Simulation summary

r²SCAN+rVV10 run on amorphous Al2O3 with 7.2×10¹⁴ OH/cm², full inhibitor layer of benzoic acid (bound by PhCOOH + OH* → C7H5O2* + H2O), grafting density 4.5 molecules/nm², 1.11 nm² simulation cell (remark: this method missed its lab check on layers' densities and losses; one patch of a glass that a learned potential made; the slab has a lower form) finished: average energy change of the reaction per molecule = -0.68 eV, reaction energy of putting back the most weakly held molecule = -0.71 eV
r²SCAN+rVV10 run on amorphous SiO2 with 4.1 OH per nm², full inhibitor layer of 2,2,6,6-tetramethyl-3,5-heptanedione (enol) (bound by Hthd + OH* → C11H19O2* + H2O), 1.45 nm² cell, 1.4 molecules per nm² (remark: this method missed its lab check on layers' densities and losses; one patch of a glass that a learned potential made; the full layer is unfavourable at 200 °C and 100 Pa; the slab has a lower form) finished: average energy change of the reaction per molecule = -0.03 eV, reaction energy of putting back the most weakly held molecule = 0.17 eV
optB88-vdW//r²SCAN+rVV10 run on bare W(110), full inhibitor layer of butanethiol (bound by BuSH → C4H9* + S* + ½ H2), 1.48 nm² cell, 2.7 molecules per nm² (remark: r2SCAN+rVV10 missed its lab check on layers' densities and losses; the first product reacted further; this form may be reached only by further steps) finished: average energy change of the reaction per molecule = -3.89 eV, reaction energy of putting back the most weakly held molecule = -3.65 eV
optB88-vdW//r²SCAN+rVV10 run on clean a-HfO2 surface, full inhibitor layer of aniline (bound by aniline → C6H6N* + H*), grafting density 1.7 molecules/nm², 1.19 nm² simulation cell (remark: r2SCAN+rVV10 missed its lab check on layers' densities and losses; one patch of a glass that a learned potential made) finished: average energy change of the reaction per molecule = -1.96 eV, reaction energy of putting back the most weakly held molecule = -2.32 eV
optB88-vdW//r²SCAN+rVV10 run on a-Si3N4 with 4.3 NH2/nm² and 4.3 NH/nm², full inhibitor layer of 1,2,4-triazole (bound by triazole + NH2* → C2H2N3* + NH3), grafting density 3.4 molecules/nm², 1.16 nm² simulation cell (remark: r2SCAN+rVV10 missed its lab check on layers' densities and losses; one patch of a glass that a learned potential made; the slab has a lower form; this layer may not form) finished: average energy change of the reaction per molecule = -0.31 eV, reaction energy of putting back the most weakly held molecule = -0.08 eV
r²SCAN+rVV10 run on bare Mo(110), full inhibitor layer of methanethiol (bound by MeSH → CH3S* + ½ H2), 1.54 nm² cell, 7.8 molecules per nm² (remark: this method missed its lab check on layers' densities and losses; its electronic state is in doubt) finished: average energy change of the reaction per molecule = -2.23 eV, reaction energy of putting back the most weakly held molecule = -1.57 eV
rev-vdW-DF2//r²SCAN+rVV10 run on clean Cu(111), full inhibitor layer of pyridine (bound by pyridine → C5H4N* + ½ H2), grafting density 4.7 molecules/nm², 1.48 nm² simulation cell (remark: r2SCAN+rVV10 missed its lab check on layers' densities and losses; the full layer is unfavourable at 200 °C and 100 Pa) finished: average energy change of the reaction per molecule = -0.08 eV, reaction energy of putting back the most weakly held molecule = 0.01 eV
r²SCAN+rVV10 run on clean (100)-oriented TiN surface, full inhibitor layer of hexanethiol (bound by HexSH → C6H13S* + ½ H2), grafting density 5.6 molecules/nm², 1.78 nm² simulation cell (remark: this method missed its lab check on layers' densities and losses) finished: average energy change of the reaction per molecule = -1.67 eV, reaction energy of putting back the most weakly held molecule = -1.72 eV
r²SCAN+rVV10 run on clean Ru(0001), full inhibitor layer of N,N-dimethylaniline (bound by PhNMe2 → C8H10N* + ½ H2), grafting density 1.9 molecules/nm², 1.57 nm² simulation cell (remark: this method missed its lab check on layers' densities and losses) finished: average energy change of the reaction per molecule = -2.64 eV, reaction energy of putting back the most weakly held molecule = -2.08 eV